Relaxed structures from a DFT study of interstitial H at the Al core of the 30° Shockley partial in AlSb (F-43m)

They can include metastable forms and reference structures, such as a clean host or a free molecule. Learned potentials proposed many of the starting structures, and made any amorphous part.

The defect in the perfect supercell (Al288HSb288, charge +1), relaxed in r2SCAN:
577
Lattice="22.7057 -21.4071 0 22.7057 21.4071 0 0 0 17.4789" pbc="T T T"
Al 25.23 -17.839 -0.001
Sb 25.229 -15.163 -0.001
Al 20.183 -14.272 -0.001
Al 27.752 -14.271 0
Sb 20.182 -11.595 -0.001
Sb 27.751 -11.595 0
Al 15.137 -10.705 -0.001
Al 22.705 -10.704 0
Al 30.274 -10.704 0.001
Sb 15.136 -8.028 -0.001
Sb 22.705 -8.028 -0.001
Sb 30.274 -8.027 -0.001
Al 10.091 -7.137 0
Al 17.659 -7.136 0
Al 25.228 -7.137 -0.001
Al 32.798 -7.137 -0.001
Sb 10.092 -4.46 -0.001
Sb 17.658 -4.46 -0.002
Sb 40.366 -4.458 0.005
Al 5.045 -3.568 0.003
Al 12.614 -3.568 0
Al 20.18 -3.568 -0.001
Al 35.325 -3.572 0.026
Sb 5.049 -0.892 -0.001
Sb 12.616 -0.892 -0.001
Sb 42.893 -0.891 -0.001
Al 0.003 0 0
Al 7.571 0 0
Al 15.138 -0.001 0
Sb 7.571 2.676 -0.001
Sb 15.139 2.676 0
Al 10.092 3.568 0
Al 17.66 3.569 0.004
Sb 10.092 6.244 0.001
Sb 17.66 6.246 0.008
Al 12.614 7.135 0.003
Al 20.183 7.136 0.003
Sb 12.614 9.811 0.003
Sb 20.182 9.814 0.006
Al 15.134 10.705 0.011
Al 22.705 10.703 0.004
Sb 15.135 13.382 0.011
Sb 22.704 13.38 0.005
Sb 30.274 13.38 -0.001
Al 17.656 14.273 0.01
Al 25.227 14.271 0.004
Sb 25.229 16.947 0.005
Al 20.182 17.84 0.007
Al 21.445 -17.84 2.183
Sb 21.445 -15.163 2.183
Sb 29.014 -15.163 2.184
Al 16.399 -14.273 2.183
Al 23.967 -14.272 2.184
Sb 16.398 -11.595 2.183
Sb 23.966 -11.595 2.184
Sb 31.535 -11.595 2.186
Al 11.353 -10.705 2.183
Al 18.921 -10.704 2.184
Al 26.489 -10.704 2.185
Sb 11.353 -8.028 2.183
Sb 18.92 -8.028 2.183
Sb 26.489 -8.027 2.184
Sb 34.058 -8.025 2.187
Al 13.875 -7.136 2.184
Al 21.443 -7.136 2.184
Al 29.012 -7.137 2.185
Al 36.58 -7.13 2.203
Sb 6.31 -4.46 2.185
Sb 13.876 -4.46 2.184
Sb 21.442 -4.46 2.182
Sb 29.015 -4.46 2.18
Sb 36.577 -4.455 2.22
Al 8.831 -3.569 2.185
Al 16.398 -3.568 2.185
Al 23.964 -3.569 2.179
Al 31.54 -3.572 2.172
Al 39.099 -3.572 2.197
Sb 1.267 -0.892 2.183
Sb 8.833 -0.892 2.183
Sb 16.4 -0.891 2.183
Sb 23.97 -0.892 2.179
Sb 31.539 -0.893 2.168
Sb 39.106 -0.892 2.181
Al 3.788 0 2.184
Al 11.354 0 2.185
Al 18.923 -0.001 2.184
Al 26.493 -0.002 2.175
Al 34.062 -0.004 2.168
Al 41.627 -0.001 2.183
Sb 3.787 2.677 2.183
Sb 11.355 2.676 2.184
Sb 18.924 2.676 2.185
Sb 26.492 2.675 2.176
Sb 34.061 2.675 2.175
Sb 41.629 2.676 2.182
Al 6.309 3.568 2.184
Al 13.877 3.566 2.186
Al 21.447 3.567 2.183
Al 29.016 3.564 2.173
Al 36.583 3.566 2.18
Sb 13.877 6.243 2.186
Sb 21.446 6.244 2.185
Sb 29.015 6.242 2.178
Sb 36.583 6.243 2.181
Al 8.83 7.136 2.186
Al 16.396 7.141 2.193
Al 23.969 7.134 2.183
Al 31.536 7.137 2.176
Sb 16.393 9.822 2.199
Sb 23.969 9.811 2.186
Sb 31.536 9.813 2.181
Al 11.351 10.706 2.187
Al 18.918 10.706 2.193
Al 26.491 10.702 2.184
Sb 18.917 13.383 2.195
Sb 26.491 13.378 2.185
Al 21.44 14.273 2.192
Al 29.013 14.27 2.185
Sb 21.437 16.948 2.194
Al 23.962 17.84 2.191
Sb 32.812 -4.457 4.346
Sb 35.325 -0.906 4.34
Sb 22.709 -18.73 4.368
Al 25.23 -17.839 4.369
Sb 17.661 -15.163 4.367
Sb 25.229 -15.163 4.368
Al 20.183 -14.272 4.368
Al 27.751 -14.271 4.37
Sb 12.615 -11.594 4.367
Sb 20.182 -11.595 4.368
Sb 27.751 -11.595 4.37
Al 15.137 -10.704 4.368
Al 22.704 -10.705 4.369
Al 30.273 -10.704 4.373
Sb 15.137 -8.027 4.368
Sb 22.703 -8.028 4.369
Sb 30.273 -8.027 4.37
Al 10.091 -7.137 4.369
Al 17.659 -7.136 4.369
Al 25.226 -7.138 4.369
Al 32.795 -7.133 4.375
Sb 10.093 -4.46 4.369
Sb 17.66 -4.459 4.368
Sb 25.22 -4.461 4.363
Sb 40.345 -4.455 4.391
Al 5.047 -3.568 4.37
Al 12.615 -3.569 4.37
Al 20.183 -3.568 4.369
Al 27.74 -3.57 4.36
Sb 5.049 -0.892 4.369
Sb 12.616 -0.892 4.369
Sb 20.185 -0.891 4.368
Sb 27.752 -0.892 4.359
Sb 42.897 -0.891 4.364
Al 0.006 0.001 4.368
Al 7.571 0 4.369
Al 15.139 -0.001 4.37
Al 22.707 -0.001 4.366
Al 30.276 -0.002 4.356
Al 37.842 -0.003 4.37
Sb 7.571 2.676 4.368
Sb 15.139 2.676 4.37
Sb 22.709 2.676 4.366
Sb 30.276 2.676 4.357
Sb 37.845 2.676 4.364
Al 10.092 3.568 4.37
Al 17.662 3.566 4.37
Al 25.232 3.566 4.364
Al 32.796 3.577 4.356
Al 40.367 3.567 4.369
Sb 10.092 6.244 4.37
Sb 17.662 6.244 4.371
Sb 25.231 6.243 4.366
Sb 32.797 6.252 4.361
Al 12.615 7.133 4.372
Al 20.184 7.135 4.371
Al 27.753 7.134 4.365
Al 35.321 7.136 4.366
Sb 12.614 9.809 4.369
Sb 20.184 9.812 4.373
Sb 27.752 9.811 4.368
Al 15.128 10.72 4.388
Al 22.706 10.703 4.371
Al 30.274 10.702 4.368
Sb 15.122 13.404 4.399
Sb 22.706 13.379 4.372
Sb 30.275 13.379 4.369
Al 17.648 14.278 4.383
Al 25.228 14.27 4.371
Sb 25.232 16.947 4.37
Al 20.167 17.84 4.383
Al 35.352 -3.591 4.462
Sb 34.072 -8.035 6.545
Sb 28.994 -4.46 6.543
Al 31.512 -3.571 6.505
Sb 23.968 -0.892 6.549
Sb 31.537 -0.892 6.539
Sb 39.123 -0.905 6.537
Al 26.491 -0.003 6.547
Al 34.052 0.02 6.499
Al 41.635 -0.002 6.548
Sb 26.493 2.675 6.548
Sb 34.055 2.695 6.539
Al 29.016 3.567 6.545
Al 36.584 3.568 6.549
Sb 29.014 6.244 6.549
Al 21.446 -17.839 6.553
Sb 21.445 -15.163 6.552
Sb 29.013 -15.164 6.554
Al 16.4 -14.271 6.552
Al 23.967 -14.272 6.553
Sb 16.399 -11.594 6.552
Sb 23.965 -11.595 6.553
Sb 31.535 -11.596 6.557
Al 11.353 -10.705 6.553
Al 18.921 -10.704 6.553
Al 26.487 -10.705 6.555
Sb 11.353 -8.028 6.553
Sb 18.921 -8.027 6.553
Sb 26.486 -8.028 6.554
Al 13.875 -7.137 6.554
Al 21.443 -7.136 6.554
Al 29.009 -7.138 6.555
Al 36.565 -7.047 6.584
Sb 6.308 -4.46 6.554
Sb 13.876 -4.46 6.553
Sb 21.444 -4.459 6.553
Al 8.83 -3.569 6.555
Al 16.399 -3.569 6.554
Al 23.966 -3.569 6.554
Al 39.013 -3.589 6.573
Sb 1.265 -0.892 6.553
Sb 8.832 -0.892 6.553
Sb 16.401 -0.892 6.554
Al 3.787 0 6.554
Al 11.354 -0.001 6.554
Al 18.923 0 6.554
Sb 3.786 2.676 6.553
Sb 11.354 2.676 6.554
Sb 18.924 2.677 6.554
Sb 41.631 2.676 6.552
Al 6.308 3.567 6.554
Al 13.877 3.566 6.556
Al 21.447 3.567 6.553
Sb 13.876 6.243 6.556
Sb 21.446 6.244 6.554
Sb 36.583 6.246 6.551
Al 8.829 7.136 6.556
Al 16.399 7.133 6.557
Al 23.968 7.135 6.553
Al 31.536 7.134 6.551
Sb 16.401 9.809 6.557
Sb 23.968 9.811 6.555
Sb 31.536 9.812 6.553
Al 11.354 10.699 6.554
Al 18.921 10.705 6.559
Al 26.49 10.702 6.554
Sb 18.92 13.381 6.56
Sb 26.49 13.379 6.555
Al 21.442 14.271 6.558
Al 29.012 14.27 6.555
Sb 21.45 16.947 6.553
Al 23.97 17.839 6.555
Sb 36.473 -4.381 6.746
Sb 22.707 -18.732 8.737
Al 25.228 -17.842 8.738
Sb 17.666 -15.154 8.737
Sb 25.226 -15.166 8.738
Al 20.187 -14.267 8.738
Al 27.747 -14.278 8.739
Sb 12.614 -11.596 8.737
Sb 20.184 -11.592 8.738
Sb 27.742 -11.604 8.74
Al 15.137 -10.705 8.739
Al 22.706 -10.702 8.739
Al 30.262 -10.716 8.742
Sb 15.136 -8.028 8.738
Sb 22.704 -8.026 8.739
Sb 30.256 -8.045 8.741
Al 32.784 -7.182 8.726
Al 10.091 -7.137 8.739
Al 17.659 -7.137 8.739
Al 25.227 -7.135 8.741
Sb 10.092 -4.46 8.739
Sb 17.66 -4.46 8.739
Sb 25.229 -4.459 8.736
Sb 32.709 -4.53 8.669
Sb 40.372 -4.457 8.72
Al 5.046 -3.569 8.74
Al 12.614 -3.569 8.74
Al 20.182 -3.568 8.739
Al 27.755 -3.574 8.748
Sb 5.048 -0.892 8.738
Sb 12.616 -0.892 8.738
Sb 20.184 -0.891 8.738
Sb 27.751 -0.895 8.728
Sb 42.893 -0.892 8.735
Sb 35.364 -0.785 8.659
Al 0.002 -0.001 8.739
Al 7.57 -0.001 8.739
Al 15.139 -0.001 8.74
Al 22.707 -0.001 8.737
Al 30.272 0 8.727
Al 37.889 0.022 8.718
Sb 7.57 2.675 8.738
Sb 15.139 2.676 8.74
Sb 22.708 2.676 8.737
Sb 30.278 2.678 8.727
Sb 37.856 2.696 8.735
Al 10.092 3.566 8.74
Al 17.661 3.567 8.74
Al 25.231 3.566 8.734
Al 32.804 3.563 8.744
Al 40.376 3.579 8.737
Sb 10.091 6.243 8.74
Sb 17.661 6.244 8.742
Sb 25.23 6.243 8.737
Sb 32.798 6.242 8.734
Al 12.613 7.133 8.742
Al 20.183 7.136 8.74
Al 27.752 7.134 8.736
Al 35.32 7.133 8.738
Sb 12.614 9.81 8.74
Sb 20.182 9.812 8.743
Sb 27.751 9.811 8.738
Al 15.137 10.701 8.74
Al 22.705 10.703 8.741
Al 30.274 10.702 8.738
Sb 15.136 13.373 8.727
Sb 22.705 13.38 8.742
Sb 30.274 13.379 8.739
Al 17.654 14.275 8.747
Al 25.227 14.271 8.741
Sb 25.23 16.947 8.74
Al 20.184 17.838 8.736
Al 34.909 -3.279 9.45
H 34.117 -2.712 10.793
Al 21.447 -17.839 10.923
Sb 21.445 -15.163 10.923
Sb 29.012 -15.165 10.924
Al 16.399 -14.271 10.923
Al 23.967 -14.272 10.924
Sb 16.398 -11.594 10.923
Sb 23.965 -11.596 10.924
Sb 31.534 -11.599 10.925
Al 11.352 -10.706 10.923
Al 18.921 -10.704 10.924
Al 26.487 -10.705 10.926
Sb 11.352 -8.028 10.923
Sb 18.92 -8.027 10.924
Sb 26.488 -8.029 10.924
Sb 34.058 -8.03 10.923
Al 36.596 -7.179 10.932
Al 13.875 -7.137 10.924
Al 21.443 -7.136 10.925
Al 29.006 -7.126 10.926
Sb 6.308 -4.46 10.924
Sb 13.876 -4.46 10.924
Sb 21.443 -4.459 10.923
Sb 29.022 -4.452 10.93
Al 8.83 -3.569 10.925
Al 16.398 -3.569 10.925
Al 23.966 -3.569 10.922
Al 31.571 -3.575 10.891
Al 39.15 -3.57 10.925
Sb 1.264 -0.892 10.923
Sb 8.832 -0.893 10.923
Sb 16.4 -0.892 10.924
Sb 23.97 -0.892 10.92
Sb 31.542 -0.895 10.894
Sb 39.111 -0.892 10.918
Al 3.786 -0.001 10.924
Al 11.354 -0.001 10.924
Al 18.923 0 10.924
Al 26.493 -0.003 10.916
Al 34.078 -0.043 10.886
Al 41.631 0 10.922
Sb 3.786 2.675 10.923
Sb 11.354 2.675 10.924
Sb 18.923 2.677 10.924
Sb 26.492 2.675 10.918
Sb 34.059 2.659 10.922
Sb 41.632 2.677 10.921
Al 6.308 3.566 10.924
Al 13.877 3.566 10.925
Al 21.445 3.567 10.923
Al 29.016 3.564 10.915
Al 36.572 3.564 10.921
Sb 13.877 6.243 10.926
Sb 21.445 6.244 10.924
Sb 29.014 6.242 10.919
Sb 36.584 6.243 10.921
Al 8.829 7.133 10.926
Al 16.398 7.136 10.928
Al 23.967 7.135 10.923
Al 31.537 7.133 10.92
Sb 16.397 9.812 10.929
Sb 23.967 9.812 10.925
Sb 31.536 9.811 10.922
Al 11.351 10.701 10.926
Al 18.919 10.704 10.929
Al 26.489 10.702 10.924
Sb 18.92 13.38 10.929
Sb 26.489 13.379 10.925
Al 21.442 14.272 10.928
Al 29.012 14.27 10.925
Sb 21.444 16.948 10.925
Al 23.966 17.838 10.926
Sb 36.677 -4.526 10.975
Sb 22.709 -18.731 13.108
Al 25.23 -17.84 13.109
Sb 17.662 -15.162 13.107
Sb 25.229 -15.164 13.108
Al 20.183 -14.272 13.108
Al 27.751 -14.273 13.109
Sb 12.615 -11.596 13.107
Sb 20.182 -11.595 13.108
Sb 27.749 -11.597 13.109
Al 15.137 -10.704 13.108
Al 22.704 -10.705 13.109
Al 30.271 -10.706 13.11
Sb 15.137 -8.027 13.108
Sb 22.703 -8.028 13.109
Sb 30.271 -8.031 13.105
Al 10.09 -7.138 13.109
Al 17.659 -7.136 13.109
Al 25.225 -7.137 13.109
Al 32.794 -7.14 13.113
Sb 10.091 -4.461 13.108
Sb 17.66 -4.459 13.108
Sb 25.222 -4.461 13.109
Sb 32.808 -4.471 13.089
Sb 40.381 -4.459 13.124
Al 5.045 -3.568 13.11
Al 12.613 -3.569 13.109
Al 20.182 -3.567 13.109
Al 27.745 -3.574 13.103
Al 35.333 -3.579 13.085
Sb 5.048 -0.892 13.108
Sb 12.616 -0.892 13.108
Sb 20.184 -0.89 13.108
Sb 27.756 -0.896 13.098
Sb 35.337 -0.898 13.086
Sb 42.893 -0.891 13.107
Al 0.003 0 13.109
Al 7.57 -0.001 13.109
Al 15.138 -0.001 13.109
Al 22.708 0 13.106
Al 30.282 -0.008 13.085
Al 37.849 0.001 13.107
Sb 7.57 2.675 13.108
Sb 15.139 2.676 13.109
Sb 22.707 2.677 13.107
Sb 30.281 2.672 13.096
Sb 37.847 2.678 13.101
Al 10.092 3.566 13.11
Al 17.66 3.568 13.11
Al 25.23 3.567 13.103
Al 32.803 3.568 13.097
Al 40.368 3.568 13.106
Sb 10.092 6.242 13.11
Sb 17.66 6.245 13.112
Sb 25.229 6.244 13.106
Sb 32.798 6.246 13.105
Al 12.614 7.133 13.111
Al 20.182 7.136 13.111
Al 27.752 7.133 13.105
Al 35.321 7.134 13.105
Sb 12.614 9.808 13.111
Sb 20.182 9.813 13.112
Sb 27.751 9.811 13.108
Al 15.139 10.693 13.123
Al 22.704 10.703 13.111
Al 30.273 10.701 13.108
Sb 15.141 13.364 13.129
Sb 22.705 13.38 13.112
Sb 30.273 13.379 13.109
Al 17.658 14.271 13.117
Al 25.227 14.271 13.111
Sb 25.229 16.947 13.11
Al 20.193 17.839 13.119
Al 21.445 -17.84 15.293
Sb 21.445 -15.163 15.292
Sb 29.014 -15.163 15.294
Al 16.399 -14.273 15.292
Al 23.967 -14.272 15.293
Sb 16.398 -11.596 15.292
Sb 23.966 -11.595 15.293
Sb 31.536 -11.595 15.294
Al 11.353 -10.705 15.293
Al 18.92 -10.704 15.294
Al 26.489 -10.704 15.294
Sb 11.353 -8.028 15.293
Sb 18.92 -8.028 15.293
Sb 26.49 -8.027 15.293
Sb 34.062 -8.031 15.294
Al 13.875 -7.137 15.294
Al 21.442 -7.137 15.294
Al 29.013 -7.137 15.292
Al 36.58 -7.126 15.307
Sb 6.306 -4.46 15.294
Sb 13.876 -4.46 15.293
Sb 21.442 -4.46 15.294
Sb 29.016 -4.46 15.285
Sb 36.572 -4.452 15.309
Al 8.829 -3.569 15.295
Al 16.398 -3.568 15.293
Al 23.964 -3.569 15.294
Al 31.544 -3.578 15.274
Al 39.094 -3.572 15.303
Sb 1.265 -0.892 15.293
Sb 8.832 -0.893 15.293
Sb 16.4 -0.891 15.293
Sb 23.97 -0.892 15.289
Sb 31.545 -0.898 15.27
Sb 39.111 -0.894 15.29
Al 3.786 0 15.294
Al 11.354 -0.001 15.294
Al 18.922 0.001 15.294
Al 26.494 -0.002 15.284
Al 34.071 -0.008 15.271
Al 41.631 -0.002 15.293
Sb 3.787 2.676 15.293
Sb 11.354 2.675 15.294
Sb 18.922 2.679 15.295
Sb 26.493 2.675 15.286
Sb 34.062 2.672 15.281
Sb 41.629 2.676 15.291
Al 6.308 3.567 15.294
Al 13.876 3.567 15.295
Al 21.445 3.568 15.293
Al 29.017 3.562 15.282
Al 36.584 3.564 15.288
Sb 13.876 6.243 15.296
Sb 21.444 6.246 15.295
Sb 29.015 6.241 15.287
Sb 36.583 6.242 15.29
Al 8.83 7.136 15.295
Al 16.399 7.131 15.301
Al 23.967 7.135 15.293
Al 31.536 7.134 15.29
Sb 16.401 9.806 15.307
Sb 23.966 9.812 15.295
Sb 31.536 9.812 15.292
Al 11.354 10.702 15.296
Al 18.921 10.704 15.3
Al 26.489 10.702 15.294
Sb 18.921 13.38 15.301
Sb 26.489 13.379 15.295
Al 21.443 14.271 15.3
Al 29.011 14.27 15.295
Sb 21.452 16.947 15.303
Al 23.972 17.839 15.299
Sb 22.708 -18.73 17.477
Sb 17.661 -15.164 17.476
Sb 12.615 -11.596 17.476
Sb 25.231 -4.46 17.475
Sb 32.801 -4.46 17.465
Al 27.756 -3.571 17.473
Sb 20.185 -0.891 17.477
Sb 27.757 -0.894 17.467
Sb 35.324 -0.895 17.462
Al 22.708 0 17.475
Al 30.282 -0.006 17.46
Al 37.846 -0.003 17.474
Sb 22.708 2.676 17.475
Sb 30.279 2.672 17.465
Sb 37.845 2.675 17.473
Al 25.231 3.566 17.472
Al 32.802 3.562 17.469
Al 40.367 3.566 17.477
Sb 25.23 6.243 17.475
Sb 32.799 6.241 17.472
Al 27.753 7.133 17.473
Al 35.321 7.133 17.475
Sb 27.752 9.81 17.477
Al 30.274 10.703 17.477
